rhombohedral zinc lead tin telluride ZnPb₂Sn₂Te₅ in R3m, #160; vdW-DF-C09; N(E) within ~0.2 eV of EF: 0.085 states/eV per atom
tetragonal zirconium molybdenum nitride ZrMoN₂ in P4/mmm, #123; optB88-vdW; N(E) within ~0.2 eV of EF: 0.684 states/eV per atom
Ag2CuIn2 in I4/mmm; HSE06; N(E) within ~0.2 eV of EF: 0.278 states/eV per atom
NbPtS2Se2 in Pm, at 3 GPa; r2SCAN+D3(BJ); N(E) within ~0.2 eV of EF: 0.459 states/eV per atom
tetragonal intermetallic ZrPd₅Ga in P4/mmm, #123, -2% uniaxial strain along [001]; rMS-RPBEl; N(E) within ~0.2 eV of EF: 0.173 states/eV per atom
tetragonal intermetallic WPt₄ in I4/m, #87, -1.2% biaxial strain in the (110) plane; r²SCAN; N(E) within ~0.2 eV of EF: 0.782 states/eV per atom; E_strain: 5.591 meV/atom; mean in-plane normal stress in the tension-positive convention: -5.071 GPa
hexagonal potassium cobalt bromide KCoBr₃ in P6₃/mmc, #194, no spin; LDA; N(E) within ~0.2 eV of EF: 1.145 states/eV per atom
cubic tungsten silicide WSi in P2₁3, #198, +4.5% uniaxial strain along [111], other dimensions held; PBEsol; N(E) within ~0.2 eV of EF: 0.620 states/eV per atom; E_strain: 35.65 meV/atom; uniaxial normal stress (compression negative): 17.03 GPa
tetragonal intermetallic Zr₄FeCu₃ in P4/mmm, #123; PBEsol; N(E) within ~0.2 eV of EF: 1.084 states/eV per atom; degree of spin polarisation around EF: 8.22 %; Voigt–Reuss–Hill shear modulus: 32.55 GPa; Hill Young's modulus EH: 90.43 GPa; elastic constant C11: 169.6 GPa; elastic constant C12: 116.4 GPa
cubic intermetallic LuBi in Pm-3m, #221; r²SCAN; N(E) within ~0.2 eV of EF: 0.668 states/eV per atom
tetragonal BNPbPd in P4/nmm, #129; LDA; N(E) within ~0.2 eV of EF: 0.157 states/eV per atom
hexagonal scandium indium sulfide Sc₂InS in P6₃/mmc, #194; sX-LDA; N(E) within ~0.2 eV of EF: 0.466 states/eV per atom
LuBiO2 in R-3m; HSE06; N(E) within ~0.2 eV of EF: 0.099 states/eV per atom
orthorhombic chromium boride Cr₂B₃ in Cmcm, #63; SCAN+rVV10; N(E) within ~0.2 eV of EF: 0.551 states/eV per atom
tetragonal neptunium rhodium germanide NpRh₂Ge₂ in I4/mmm, #139, +4.5% uniaxial strain along [001], other dimensions held; BEEF-vdW (remark: doubtful: the cell isn't fully relaxed); N(E) within ~0.2 eV of EF: 1.662 states/eV per atom; degree of spin polarisation around EF: 72.32 %; maximum site-projected spin moment: 4.042 Bohr magnetons; E_strain: 22.23 meV/atom; uniaxial normal stress (compression negative): 7.747 GPa
trigonal intermetallic Ti₂V₂Cu₃ in P3m1, #156; HISS; N(E) within ~0.2 eV of EF: 0.561 states/eV per atom
orthorhombic Ge₃LaPd₂RhY₂ in Amm2, #38; r²SCAN; N(E) within ~0.2 eV of EF: 0.396 states/eV per atom
InAl2N2Sb in P3m1; r²SCAN; N(E) within ~0.2 eV of EF: 0.201 states/eV per atom
tetragonal intermetallic YbCo₂Ga₂ in I4/mmm, #139, -2% biaxial strain in the (001) plane; r²SCAN (remark: doubtful: the average over energy may be far from the value at the Fermi level itself, and can even change the other way); N(E) within ~0.2 eV of EF: 1.861 states/eV per atom
TiW2Re4 in I4mm; r2SCAN+rVV10; N(E) within ~0.2 eV of EF: 0.732 states/eV per atom
tetragonal niobium vanadium nitride Nb₂VN₃ in I4/mmm, #139; LAK; N(E) within ~0.2 eV of EF: 0.372 states/eV per atom; degree of spin polarisation around EF: 3.98 %; maximum site-projected spin moment: 1.892 Bohr magnetons
monoclinic strontium oxide SrO₄ in P2/m, #10; r2SCAN-L; N(E) within ~0.2 eV of EF: 1.261 states/eV per atom
orthorhombic zirconium nickel arsenide ZrNiAs in Cmcm, #63; SCAN+rVV10; N(E) within ~0.2 eV of EF: 0.662 states/eV per atom
tetragonal intermetallic Ru₃CoAl₄ in I4/mmm, #139; HSEsol; N(E) within ~0.2 eV of EF: 0.384 states/eV per atom